Calculated properties

Within strained cells' stresses (r²SCAN+rVV10), RuTeSe (space group No. 198) (temperature: 300, carriers: electrons, doping: 19) is found to have a longitudinal elastic modulus (AMSET input) of 260 GPa. CsAlAs₂SeS₄ (space group No. 1) (temperature: 300, carriers: electrons, doping: 19) was studied in DFT (r2SCAN), where its longitudinal elastic modulus (AMSET input) equals 26 GPa.